[LDA] NbMnC (P-62m), on the lattice of HfMnC: DOS within ~0.2 eV of EF = 0.672 states/eV per atom
[r2SCAN] W (tungsten), -1.5% strain along [110], no Poisson relaxation: DOS within ~0.2 eV of EF = 0.391 states/eV per atom, mean Fermi speed = 8.536 10⁵ m/s, energy relative to the unstrained structure = 6.721 meV atom⁻¹, uniaxial stress (tension positive) = -8.852 GPa
[AM05] tetragonal BaAgGa₃ (I4mm, No. 107): DOS within ~0.2 eV of EF = 0.416 states/eV per atom
[PBEsol] orthorhombic MnFe₆Ni (Pmm2, No. 25): DOS within ~0.2 eV of EF = 1.300 states/eV per atom, spin polarisation in the vicinity of the Fermi level = 3.85 %, maximum site-projected spin moment = 2.434 Bohr magnetons
[PBEsol] tetragonal NbCo₄Ti₅ (P4/mmm, No. 123), fixed NbCo₄Al₅ cell: DOS within ~0.2 eV of EF = 1.078 states/eV per atom, spin polarisation in the vicinity of the Fermi level = 1.85 %, maximum site-projected spin moment = 0.482 Bohr magnetons
[r2SCAN+rVV10] monoclinic TiMnTe₄ (C2/m, No. 12), +1.6% (100) biaxial strain, out-of-plane dimension fixed: DOS within ~0.2 eV of EF = 0.409 states/eV per atom, spin polarisation in the vicinity of the Fermi level = 55.41 %, maximum site-projected spin moment = 3.732 Bohr magnetons, energy relative to the unstrained structure = 3.563 meV atom⁻¹, average in-plane stress (σxx + σyy)/2 (tensile > 0) = 1.338 GPa
[SG4] Pt4CuAl3 (Pmmm), at 1.5 GPa: DOS within ~0.2 eV of EF = 0.255 states/eV per atom
[r2SCAN] monoclinic V₃Co₇ (C2/m, No. 12), +1% (100) biaxial strain, out-of-plane dimension fixed: DOS within ~0.2 eV of EF = 0.891 states/eV per atom, energy relative to the unstrained structure = 4.060 meV atom⁻¹, average in-plane stress (σxx + σyy)/2 (tensile > 0) = 5.903 GPa
[PBEsol] cubic Cu₃SbS₄ (P-43m, No. 215), ε_biax = -2% in the (110) plane: DOS within ~0.2 eV of EF = 0.498 states/eV per atom, energy relative to the unstrained structure = 2.890 meV atom⁻¹, average in-plane stress (σxx + σyy)/2 (tensile > 0) = -1.142 GPa
[HSE06] cubic InSe (indium monoselenide) (Pm-3m, No. 221), fixed InTe cell: DOS within ~0.2 eV of EF = 0.465 states/eV per atom, mean Fermi speed = 6.938 10⁵ m/s
[MVS] cubic CoNi₇ (Fm-3m, No. 225), ε_biax = -0.5% in the (001) plane: DOS within ~0.2 eV of EF = 1.389 states/eV per atom, spin polarisation in the vicinity of the Fermi level = -83.81 %, maximum site-projected spin moment = 1.945 Bohr magnetons
[r2SCAN] monoclinic Sr₂MgCd₃ (Cm, No. 8), fixed Sr₂MgAl₃ cell: DOS within ~0.2 eV of EF = 0.661 states/eV per atom, modulus of rigidity (Hill average) = 14.69 GPa, VRH Young's modulus = 40.03 GPa, νH = 0.362, polycrystalline longitudinal elastic wave velocity vl = 3.509 km/s, aggregate shear-wave velocity VS = 1.630 km/s
[PBEsol] tetragonal FeTi₂Ga₂ (P4/mbm, No. 127), ε_biax = +1.5% in the (001) plane: DOS within ~0.2 eV of EF = 0.646 states/eV per atom, spin polarisation in the vicinity of the Fermi level = 2.72 %, maximum site-projected spin moment = 1.684 Bohr magnetons, average in-plane stress (σxx + σyy)/2 (tensile > 0) = 3.114 GPa
[r2SCAN+D3(BJ)] trigonal Mg₂ScAs₂ (P-3m1, No. 164), ε_biax = -3% in the (10-10) plane: DOS within ~0.2 eV of EF = 0.429 states/eV per atom, energy relative to the unstrained structure = 15.14 meV atom⁻¹, average in-plane stress (σxx + σyy)/2 (tensile > 0) = -4.048 GPa
[TPSS] NbMo6 (R-3m), +2.4% biaxial strain in the (0001) plane: DOS within ~0.2 eV of EF = 0.550 states/eV per atom
[r2SCAN+rVV10] Ta3Ti3Ir2 (R32), on the lattice of Zr3Ti3Ir2: DOS within ~0.2 eV of EF = 0.802 states/eV per atom
[r2SCAN] tetragonal RhCu₃Al₄ (P4/mmm, No. 123): DOS within ~0.2 eV of EF = 0.314 states/eV per atom
[r2SCAN] orthorhombic BaRu₂Ga₅ (Immm, No. 71): DOS within ~0.2 eV of EF = 0.495 states/eV per atom
[PBEsol] rhombohedral La₄Zn₂Mg (R-3m, No. 166): DOS within ~0.2 eV of EF = 1.171 states/eV per atom
[HSEsol] trigonal Au₂In₂Sb (P3m1, No. 156), pressurized to 3 GPa: DOS within ~0.2 eV of EF = 0.323 states/eV per atom
[WC] rhombohedral AuAg (R-3m, No. 166): DOS within ~0.2 eV of EF = 0.278 states/eV per atom, mean Fermi speed = 13.25 10⁵ m/s, relative energy vs. the I41/amd polymorph = 12.12 meV atom⁻¹
[PBEsol] tetragonal Zr₄MnPd₃ (P4/mmm, No. 123): DOS within ~0.2 eV of EF = 0.896 states/eV per atom, VRH Young's modulus = 85.84 GPa, elastic tensor component C11 = 181.9 GPa, elastic tensor component C12 = 121.0 GPa, elastic tensor component C13 = 151.7 GPa, elastic tensor component C33 = 191.1 GPa
[PBEsol] orthorhombic SrLi₂Pt (Cmcm, No. 63): DOS within ~0.2 eV of EF = 0.303 states/eV per atom, modulus of rigidity (Hill average) = 16.59 GPa, VRH Young's modulus = 42.78 GPa, νH = 0.289, polycrystalline longitudinal elastic wave velocity vl = 3.162 km/s, aggregate shear-wave velocity VS = 1.721 km/s
[AM05] Au2Si (Fm-3m): DOS within ~0.2 eV of EF = 0.357 states/eV per atom, mean Fermi speed = 11.71 10⁵ m/s